First-principles data

r2SCAN meta-GGA predicts that one additional Cl atom incorporated in an amorphous Ta4N5 matrix (in one cell, at the most stable site, with nearby atoms Ta 2.40, Ta 2.50, N 2.52, Ta 2.52, N 2.69, N 2.72, Ta 2.82, Ta 2.95 Å away) (remark: a most stable site has a host atom moved to another place, and a lower one may have been missed; a learned potential made the glass) has a chlorine vibrational wavenumber in the fixed host (lowest of three modes) of 263 cm^-1, a frequency of the second-lowest of the three chlorine vibrational modes with the host held fixed of 283 cm^-1 and a highest of the three normal-mode frequencies of chlorine in a rigid host of 347 cm^-1.
rev-vdW-DF2 predicts that a subsurface Cl interstitial in Al3Sc(111) (Al/Sc termination) (1.1 Cl nm⁻², minimum-energy site for 2.15 Å ≤ depth ≤ 4.3 Å) (remark: a host atom moved far off its site) has a ν_min(Cl) (lowest of 3 modes, fixed host) of 181 cm^-1, a vibrational wavenumber of Cl in the frozen host (intermediate mode of three) of 213 cm^-1 and a highest of the three Cl normal-mode frequencies in a rigid host of 263 cm^-1.
r2SCAN meta-GGA gives one additional Cl atom incorporated in an amorphous WSi2 matrix (in one cell, at the most stable site, with nearby atoms W 2.38, W 2.45, Si 2.92 Å away) (remark: a most stable site has a host atom moved to another place, and a lower one may have been missed; a learned potential made the glass) a chlorine vibrational wavenumber in the fixed host (lowest of three modes) of 230 cm^-1, a frequency of the second-lowest of the three chlorine vibrational modes with the host held fixed of 280 cm^-1 and a highest of the three normal-mode frequencies of chlorine in a rigid host of 337 cm^-1.